At the DFT (r2SCAN) level, rhodium silicide (space group No. 198) (B20 structure, relaxed shear on (001) along [110]) shows a strain perpendicular to the slip plane at a shear strain of 20.1% of 3.4 %, a strain perpendicular to the slip plane at a shear strain of 21% of 4.2 %, a strain perpendicular to the slip plane at a shear strain of 21.9% of 5.4 %, a strain perpendicular to the slip plane at a shear strain of 22.8% of 6.6 % and a strain perpendicular to the slip plane at a shear strain of 24.5% of 8.5 %.

According to DFT (r2SCAN), scandium trialuminide (space group No. 221) (L12, (001)[100] shear, remaining stress components relaxed to zero) has a strain perpendicular to the slip plane at a shear strain of 1.4% of 0.0 %, a strain perpendicular to the slip plane at a shear strain of 3.5% of 0.1 %, a strain perpendicular to the slip plane at a shear strain of 7% of 0.5 %, a strain perpendicular to the slip plane at a shear strain of 10.5% of 1.3 %, a strain perpendicular to the slip plane at a shear strain of 14% of 2.6 % and a strain perpendicular to the slip plane at a shear strain of 17.5% of 3.6 %.

At the DFT (r2SCAN) level, BaF2 (space group Fm-3m) (fluorite-type structure, in shear on (001) along [100], other stresses relaxed) (remark: past the first instability in r2SCAN) shows a strain perpendicular to the slip plane at a shear strain of 31.5% of 4.1 %, a strain perpendicular to the slip plane at a shear strain of 35% of 5.3 %, a strain perpendicular to the slip plane at a shear strain of 38.5% of 6.4 %, a strain perpendicular to the slip plane at a shear strain of 42% of 7.5 % and a strain perpendicular to the slip plane at a shear strain of 45.5% of 8.3 %.

At the DFT (r2SCAN) level, aluminum arsenide (space group No. 216) ((110)[001] shear loading, all other σ_ij = 0) shows a strain perpendicular to the slip plane at a shear strain of 1.4% of 0.0 %, a strain perpendicular to the slip plane at a shear strain of 3.5% of 0.0 %, a strain perpendicular to the slip plane at a shear strain of 7% of 0.1 %, a strain perpendicular to the slip plane at a shear strain of 10.5% of 0.1 %, a strain perpendicular to the slip plane at a shear strain of 14% of 0.3 % and a strain perpendicular to the slip plane at a shear strain of 17.5% of 0.6 %.

At the DFT (r2SCAN) level, boron arsenide (space group No. 216) ([11-2] shear on (111) at fixed hydrostatic p = 4 GPa, other σ_ij relaxed, σ and ε taken with respect to the unsheared state at p) shows a strain perpendicular to the slip plane at a shear strain of 1.4% of 0.0 %, a strain perpendicular to the slip plane at a shear strain of 3.5% of 0.0 %, a strain perpendicular to the slip plane at a shear strain of 7% of 0.2 %, a strain perpendicular to the slip plane at a shear strain of 10.5% of 0.3 %, a strain perpendicular to the slip plane at a shear strain of 14% of 0.5 % and a strain perpendicular to the slip plane at a shear strain of 17.5% of 0.6 %.

According to DFT (r2SCAN), indium(III) arsenide (space group No. 216) ((110)[1-10] shear loading, all other σ_ij = 0) has a strain perpendicular to the slip plane at a shear strain of 21% of -2.6 %, a strain perpendicular to the slip plane at a shear strain of 24.5% of -3.5 %, a strain perpendicular to the slip plane at a shear strain of 28% of -4.4 %, a strain perpendicular to the slip plane at a shear strain of 31.5% of -5.5 %, a strain perpendicular to the slip plane at a shear strain of 35% of -6.7 % and a strain perpendicular to the slip plane at a shear strain of 38.5% of -7.9 %.

According to DFT (r2SCAN), TaAl3 (space group I4/mmm) (D022 structure, under a constant hydrostatic pressure of 8 GPa, in shear on (001) along [010], other stresses relaxed, stress and strain counted from the hydrostatic state) (remark: past the first instability in r2SCAN) has a strain perpendicular to the slip plane at a shear strain of 24.5% of 4.6 %, a strain perpendicular to the slip plane at a shear strain of 28% of 5.7 % and a strain perpendicular to the slip plane at a shear strain of 31.5% of 6.9 %.

At the DFT (r2SCAN) level, lithium tantalate (space group No. 161) (LiNbO3-type, equibiaxial tensile strain in the (0001) plane, relaxed along the plane normal) (remark: the structure may change to another form before the highest stress; past the first instability in r2SCAN) shows an out-of-plane strain at 14.5% biaxial strain of -4.0 %, an out-of-plane strain at 15% biaxial strain of -4.3 %, an out-of-plane strain at 16% biaxial strain of -4.6 %, an out-of-plane strain at 18% biaxial strain of -5.8 %, an out-of-plane strain at 20% biaxial strain of -6.6 % and an out-of-plane strain at 22% biaxial strain of -7.1 %.

At the DFT (r2SCAN) level, RuO2 (space group P42/mnm) (rutile-type structure, in shear on (010) along [001], other stresses relaxed) (remark: run without spin, though a magnetic state lies lower at the highest stress; past the first instability in r2SCAN) shows a strain perpendicular to the slip plane at a shear strain of 26.2% of 4.5 % and a strain perpendicular to the slip plane at a shear strain of 27.1% of 4.8 %.

According to DFT (r2SCAN), niobium mononitride (space group No. 225) ((111)[1-10] shear loading, all other σ_ij = 0) (remark: in r2SCAN the structure is unstable, or nearly so, even before it's strained) has a strain perpendicular to the slip plane at a shear strain of 1.4% of 0.0 %, a strain perpendicular to the slip plane at a shear strain of 3.5% of 0.2 %, a strain perpendicular to the slip plane at a shear strain of 7% of 0.8 %, a strain perpendicular to the slip plane at a shear strain of 8.8% of 1.3 %, a strain perpendicular to the slip plane at a shear strain of 9.6% of 1.6 % and a strain perpendicular to the slip plane at a shear strain of 10.5% of 2.2 %.

At the r2SCAN+rVV10 level, tungsten diselenide (space group No. 194) (2H structure, (0001)[2-1-10] shear strain applied, other strain components free to relax) shows a strain perpendicular to the slip plane at a shear strain of 8.8% of 1.5 % and a strain perpendicular to the slip plane at a shear strain of 10.5% of 1.8 %.

At the DFT (r2SCAN) level, PdSi (space group Pnma) (MnP-type structure, axes b < a < c, in shear on (010) along [100], other stresses relaxed) shows a strain perpendicular to the slip plane at a shear strain of 1.4% of 0.0 %, a strain perpendicular to the slip plane at a shear strain of 3.5% of 0.2 %, a strain perpendicular to the slip plane at a shear strain of 7% of 0.9 %, a strain perpendicular to the slip plane at a shear strain of 10.5% of 1.7 %, a strain perpendicular to the slip plane at a shear strain of 14% of 2.7 % and a strain perpendicular to the slip plane at a shear strain of 17.5% of 3.6 %.